Calculated properties

Compound & Symmetry & Functional & Energy of formation [eV per atom] \\
\hline
CuInZrTe4 & #156 & r2SCAN+rVV10 & -0.6 \\
Y2TiN2 & #8 & r²SCAN & -1.6 \\
Mg5I2O12 & #148 & r²SCAN & -1.8 \\
YW4B & Pmmn & r²SCAN & -0.1 \\
BiZn2RhO5 & P21/m & r2SCAN+rVV10 & -1.3 \\
Y2HfSi & #139 & r²SCAN & -0.5 \\
Mn3AlAs3 & #20 & r2SCAN+rVV10 & -0.4 \\
B3O3N & #26 & r²SCAN & -2.1 \\
ordered Sc0.5Ga0.5N & #33 & r²SCAN & -1.2 \\
Mo9Ge & #12 & GGA-PBEsol & 0.0 \\
MnRhP & P-62m & r²SCAN & -0.7 \\
Ga2Te & R-3m & r2SCAN+rVV10 & -0.2 \\
MgB7 & Amm2 & r²SCAN & 0.0 \\
TaFeAl2 & #1 & r²SCAN & -0.3 \\
Fe2Ni2PdAs4 & #8 & r2SCAN+rVV10 & -0.2 \\
wurtzite-stannite copper magnesium tin sulfide & - & r2SCAN+rVV10 & -0.7 \\